DFT results

formula	space group	experiment	functional	result
LaNiAl	C2/m	-	r2SCAN meta-GGA	formation energy -0.53 eV per atom
AgCu3	C2/m, #12	-	r2SCAN meta-GGA	CIELAB lightness L* 86; a* 2; color parameter b* 10; C* (CIELAB color) 10
Cu2Ga4NiY	R-3m, #166	-	r2SCAN meta-GGA	per-atom electron population of the occupied Ga(4s) states 1.1; occupied Ga 4s band center relative to the Fermi level -6.99 eV; per-atom electron population of the occupied Ga(4p) states 2.4; occupied Ga 4p band center relative to the Fermi level -3.76 eV
Ga2RhV	P4/mmm, #123	-	r2SCAN meta-GGA	average Bader volume per V atom 12.4 Å^3; average Bader volume per Rh atom 16.6 Å^3; average Bader volume per Ga atom 13.7 Å^3
HfIrO6Y	P-31c, #163	-	r2SCAN meta-GGA	atomic volume 13.0 A^3/atom
Rh4Ti2Zn3	P-3m1, #164	-	r2SCAN meta-GGA	optical reflectivity R at 450 nm 53 %; optical reflectivity R at 550 nm 54 %; optical reflectivity R at 633 nm 53 %; optical reflectivity R at 650 nm 53 %
K3RhO4	P-1	-	r2SCAN meta-GGA	electron effective mass at 16° from [10−1] 3.5 m0; electron effective mass at 13° from [1−11] 5.8 m0; electron effective mass at 20° from [110] 28 m0
HgBr2·H2O	Cmc21, #36	-	r²SCAN+rVV10	valence-band separation E_v1 − E_v2 0.06 eV
MgCr3(SO4)6	R3	-	r²SCAN+U shifted to the HSE06 gap	long-wavelength refractive index 2.28; clamped-ion dielectric permittivity ε(∞) 5.19; real part of the complex refractive index at 589 nm 1.27; zero-frequency electronic birefringence Δn(0) 0.345; Δn(589 nm) 0.238; direct absorption edge (α = 1 μm⁻¹) 1.10 eV
As3O13Sr5	P63/m, #176	-	r2SCAN meta-GGA	energy offset ΔE to the next same-spin valence band 0.00 eV
Cu6CoF12	P-1	-	r²SCAN+U	μ_Co -2.61 μB
Cm2GeMoO8	I-4	-	r²SCAN shifted to the HSE06 gap	n_⊥c (λ = 589 nm) 2.24; refractive index along the c axis at 589 nm 2.14
Ba2CuMnO14P4	P1, #1	-	r²SCAN+U	G-modulus 30.0 GPa; tensile modulus 77.4 GPa; Poisson's ratio 0.29; crystal density 4.25 g/cc; incompressibility K 53.0 GPa; elastic anisotropy index Aᵁ 1.8
Fe(SeO3)2	P21/c	-	r²SCAN+U	effective hole mass along a direction tilted 18° from the c axis 1.7 m0; hole eff. mass (b direction) 2.5 m0; effective mass of holes at 18° to the bc-plane normal 4.0 m0
As2CaPb2	R-3m, #166	-	r²SCAN+rVV10	average Bader volume per Ca atom 14.4 Å^3; average Bader volume per Pb atom 30.7 Å^3; average Bader volume per As atom 33.2 Å^3
Ge3PV12	Pmmm, #47	-	r2SCAN meta-GGA	plasma frequency ω_p 2.89 eV; root-mean-square Fermi velocity 1.81 ×10⁵ m/s; λ × ρ_0 12.4 ×10⁻¹⁶ Ω m²; ħω_p,min 2.85 eV; Drude plasma energy (maximum over directions) 2.92 eV; ρ_0λ along the best axis 11.9 ×10⁻¹⁶ Ω m²
AlSr	Pmmn, #59	AlSr (phase not stated): density = 2.782 g/cm³ (X-ray density)	r2SCAN meta-GGA	crystal density 3.14 g/cc
CuLaZn	P-6m2, #187	-	r2SCAN meta-GGA	B_0 61 GPa
GdTiO3	Pnma	-	r²SCAN+U shifted to the HSE06 gap	refractive index along the a axis at 589 nm 2.68; refractive index along the b axis at 589 nm 2.41; refractive index along the c axis at 589 nm 2.65
Al2InMg9	P4/mmm, #123	-	r2SCAN meta-GGA	unscreened Drude plasma energy 7.56 eV; minimum Drude plasma frequency over polarization directions 7.25 eV; lowest plasmon energy 11.86 eV; plasmonic quality factor −ε_1/ε_2 at 633 nm 1.5; solar absorptance at zero transmittance 15 %; visible transmittance T_vis at a film thickness of 10 nm 17 %
Ag2BaSn2	C2/m, #12	-	r2SCAN meta-GGA	ρλ product along the least favorable axis 19.1 ×10⁻¹⁶ Ω m²
C4H10CuN12	P21/c	-	r²SCAN+rVV10	stiffness matrix element C11 55.5 GPa; stiffness matrix element C12 16.3 GPa; stiffness matrix element C13 19.4 GPa; stiffness matrix element C22 50.7 GPa; stiffness matrix element C23 19.9 GPa; stiffness matrix element C33 29.1 GPa
F10Sb2Sr	Cc, #9	-	r²SCAN+rVV10 shifted to the HSE06 gap	refractive index along the a axis at 589 nm 1.55; refractive index along the b axis at 589 nm 1.58; n(589 nm, E ⊥ ab) 1.58
BiO3Y	Pnma, #62	-	r2SCAN meta-GGA	average partial charge on yttrium by Bader partitioning 2.24 e; average partial charge on bismuth by Bader partitioning 1.83 e; average partial charge on oxygen by Bader partitioning -1.36 e